Simulation summary

According to r2SCAN meta-GGA, a Ru atom occupying a Fe lattice site (RuFe) in Ti$_{2}$MnFePt$_{2}$Al$_{2}$ in #115 (1 in 4) has an average DOS within approximately ±0.4 eV of the Fermi level of 0.243 states/eV per atom, a near-E$_{F}$ spin polarization of 34.07 %, a total spin moment m$_{s}$ of the cell of 4.001 μ_B and a highest spin magnetic moment among all atomic sites of 1.953 μ_B.

At the HSE06 hybrid DFT level, intermetallic WPt$_{12}$ in #204 (remark: doubtful: it includes the strain energy of another functional's geometry) shows an enthalpy of formation of -0.09 eV/atom.

According to SevenNet-0 (machine-learned potential), Sn3Pb3O8 in Pm (remark: doubtful: it relaxed to a cell whose proportions differ from the given one's by over 8%) has an enthalpy of formation of -1.12 eV/atom.

According to SG4, Ta3In in P4/mmm (remark: without LO-TO splitting) has a highest optical phonon frequency at Γ of 185 1/cm.

According to PET-MAD-S 1.6+D3(BJ) (machine-learned potential), ordered Cd$_{0.5}$Hg$_{0.5}$VO$_{3}$ in #1 has a Hill shear modulus of 14.65 GPa, a Young's modulus (Voigt–Reuss–Hill average) of 40.31 GPa, a highest Gamma-point phonon wavenumber of the calculated cell of 970.4 1/cm, a Hill-averaged Poisson ratio of 0.376, a v$_{L}$ (polycrystal) of 3.582 km/s and a polycrystalline transverse sound velocity of 1.597 km/s.

At the DFT (PBEsol) level, a Ga atom occupying a B lattice site (GaB) (10-fold site) in Mo$_{5}$B$_{3}$ (molybdenum boride) in #69 (1 in 12) shows an energy of substitution of 0.73 eV.

At the r2SCAN meta-GGA level, intermetallic AuCu$_{4}$ in #139 shows a lattice constant a of 2.748 angstrom, a c-axis length of 16.91 angstrom, a theoretical density of 11.73 g/cm3, a mean nearest-neighbour (NN) spacing of 2.530 angstrom and a minimum interatomic distance of 2.473 angstrom.

According to r2SCAN meta-GGA, tetragonal NbK2RbO4 in I-42m has a calculated lowest direct band-gap energy E$_{dir}$ of 4.199 eV.

According to r²SCAN+rVV10, the (100) surface plane of intermetallic Fe$_{2}$Al in #139 (5.7 Å film) has a total magnetic moment per atom of 1.75 μB per atom.

At the DFT (PBEsol) level, FeCoPt2 in Pmmm shows an average DOS within approximately ±0.2 eV of the Fermi level of 1.025 states/eV per atom, a Fermi-surface average of v$_{F}$ of 3.056 10⁵ m/s, a near-E$_{F}$ spin polarization of -60.10 %, a Hill shear modulus of 108.3 GPa, a Young's modulus (Voigt–Reuss–Hill average) of 282.2 GPa and a highest spin magnetic moment among all atomic sites of 2.918 μ_B.

At the DSH level, F substituting for O in Na2LaO6I in R-3 (1 in 18) shows a calculated largest eigenvalue gap in the neighborhood of the Fermi level of 3.537 eV, a calculated E$_{LUMO}$ − E$_{HOMO}$ of 3.537 eV, a total spin moment m$_{s}$ of the cell of 1 μ_B and a highest spin magnetic moment among all atomic sites of 0.206 μ_B.

At the HSE06 hybrid DFT level, Sb substituting for As in Sc2PAs in P4/mmm (1 in 8) shows an average DOS within approximately ±0.4 eV of the Fermi level of 0.079 states/eV per atom.

At the AM05 level, a Zn atom occupying an Ag lattice site (ZnAg) (site 1 of 2) in intermetallic Ag$_{3}$Sn in #139 (1 in 24) shows an average DOS within approximately ±0.4 eV of the Fermi level of 0.315 states/eV per atom.

At the r2SCAN meta-GGA level, a Mn atom occupying a Fe lattice site (MnFe) in AgFeS$_{2}$O$_{8}$ in #12 (1 in 4) (remark: not the ground state) shows an energy of substitution of -0.86 eV.

At the DFT (PBEsol) level, the (10-10) surface of CuIn6Sb2 in P-62m (20.4 Å film) shows a surface formation energy of 0.38 J m⁻².

According to r2SCAN meta-GGA, Ru substituting for Hf in HfGeO4 in I41/a (12.5% Ru) (remark: doubtful: differences from other cells or methods may come from unequal k-meshes, smearings or other settings) has a highest spin magnetic moment among all atomic sites of 1.351 μ_B.